RuWO5 in #51, neutral O vacancy (next to 2 Ru), 28-atom cell, from the pure elements by HSE06 (remark: doubtful: it includes the strain energy of another functional's geometry) => ΔE_f 3.40 eV
Hf3RhCoCuAl3 in #174, neutral Rh antisite on the Al site, 27-atom cell, from the pure elements by PBEsol => ΔE_f 0.14 eV
Cd3Zn4S7 in #8, neutral Zn vacancy (site 2 of 4), 28-atom cell, from the pure elements by r²SCAN+D3(BJ) => ΔE_f 4.63 eV
ScRh6As4 in #187, neutral Rh vacancy (11-fold site), 33-atom cell, from the pure elements by PBEsol => ΔE_f 0.88 eV
glaserite-type Rb3NaRu2O8, neutral interstitial Rb, 28-atom cell, from the pure elements by MACE-MPA-0 (machine-learned potential) => ΔE_f 1.24 eV
Ti5NbAl2C4 in #156, neutral Ti antisite on the Al site (next to 6 Al, 3 Nb and 3 Ti), 48-atom cell, from the pure elements by vdW-DF2 (remark: doubtful: it includes the strain energy of another functional's geometry) => ΔE_f 1.17 eV
Fe5Pt3 in #65, neutral Fe vacancy (site 3 of 3), 32-atom cell, Pt-rich by r²SCAN+rVV10 => ΔE_f 1.28 eV
Cd4Hg2Se5Te in #8, neutral Cd vacancy (site 4 of 4), 36-atom cell, from the pure elements by r2SCAN (remark: doubtful) => ΔE_f 3.17 eV
In4Ga3Sb7 in #146, neutral interstitial Sb, 28-atom cell, from the pure elements by r2SCAN (remark: doubtful) => ΔE_f 3.30 eV
La2Cu3Ge in #69, neutral Ge antisite on the Cu site (site 2 of 2), 36-atom cell, from the pure elements by r2SCAN => ΔE_f -1.33 eV
Mo5RuAgAl in Pmm2, neutral O interstitial, 32-atom cell, from the pure elements by LDA (remark: doubtful: it includes the strain energy of another functional's geometry) => ΔE_f -2.17 eV
V2Se3 in #12, neutral Se vacancy (site 1 of 3), 30-atom cell, V-rich by rVV10 => ΔE_f 1.90 eV
Ca2RhPdSn4 in #38, neutral Sn antisite on the Pd site, 32-atom cell, from the pure elements by r2SCAN => ΔE_f 2.23 eV
ZrTiNb2N4 in #156, neutral Ti vacancy, 32-atom cell, from the pure elements by r2SCAN => ΔE_f 3.89 eV
TiRh5Zn2 in #139, neutral Ti antisite on the Zn site, 32-atom cell, from the pure elements by PBEsol => ΔE_f -1.13 eV
CaMgRh2Ge2 in #12, neutral Mg vacancy, 24-atom cell, from the pure elements by PET-MAD-S 1.6 (machine-learned potential) => ΔE_f 1.57 eV
K3NaZn2Sn2 in #6, neutral Na vacancy, 32-atom cell, from the pure elements by r²SCAN+rVV10 (remark: doubtful: it includes the strain energy of another functional's geometry) => ΔE_f 1.06 eV
Pb2CdSeTe2 in #164, neutral Cd antisite on the Pb site, 24-atom cell, from the pure elements by MS-B86bl (remark: doubtful: it includes the strain energy of another functional's geometry) => ΔE_f 0.29 eV
NaSrLaBr6 in #143, neutral interstitial La, 27-atom cell, from the pure elements by PBEsol+D3 (remark: doubtful: it includes the strain energy of another functional's geometry) => ΔE_f 1.47 eV
La5Sn3Br in #193, neutral Sn antisite on the Br site, 36-atom cell, from the pure elements by r2SCAN => ΔE_f 2.97 eV
Ni3Cu3S8 in #166, neutral interstitial Ni, 28-atom cell, from the pure elements by r2SCAN => ΔE_f -0.02 eV
LiScTi2O6 in #146, neutral Li antisite on the Sc site, 40-atom cell, from the pure elements by r²SCAN+D3(BJ) (remark: doubtful: it includes the strain energy of another functional's geometry) => ΔE_f 8.83 eV
CuAsSe2 in #62, neutral interstitial Se, 32-atom cell, from the pure elements by PET-MAD-S 1.6+D3(BJ) (machine-learned potential) => ΔE_f 1.39 eV
Ru5Rh in #155, neutral Ru vacancy (next to 2 Rh and 10 Ru), 24-atom cell, Ru-rich by PBEsol => ΔE_f 2.77 eV
MgTi2Pd9 in #123, neutral Pd vacancy (site 1 of 4), 48-atom cell, from the pure elements by r²SCAN+SOC (remark: doubtful: it includes the strain energy of another functional's geometry) => ΔE_f 1.61 eV
titanium orthosilicate in #186, neutral O vacancy (site 1 of 2), 36-atom cell, from the pure elements by HSE06 (remark: doubtful: it includes the strain energy of another functional's geometry) => ΔE_f 5.97 eV
Ta4InC2P in #187, neutral P antisite on the C site, 32-atom cell, from the pure elements by PET-MAD-S 1.6 (machine-learned potential) => ΔE_f 1.33 eV
MgZnHfO4 in #74, neutral Zn antisite on the Hf site, 28-atom cell, from the pure elements by SCAN+rVV10 (remark: doubtful: it includes the strain energy of another functional's geometry) => ΔE_f 10.11 eV
Sn2Ge2SeTe3 in #160, neutral Se antisite on the Sn site (3-fold site), 32-atom cell, from the pure elements by r²SCAN+SOC (remark: doubtful: it includes the strain energy of another functional's geometry) => ΔE_f 1.44 eV
KLuW2O8 in C2/c, neutral Lu interstitial, 48-atom cell, from the pure elements by r²SCAN+D3(BJ)-ATM (remark: doubtful: the cell isn't fully relaxed) => ΔE_f 0.96 eV
MgCd5S2Te4 in #8, neutral Te vacancy (site 3 of 4), 24-atom cell, from the pure elements by rev-vdW-DF2 (remark: doubtful: it includes the strain energy of another functional's geometry) => ΔE_f 2.10 eV
Rb2Ti6O13 in C2/m, neutral Ti vacancy (site 1 of 3), 42-atom cell, from the pure elements by HSE06 => ΔE_f 13.44 eV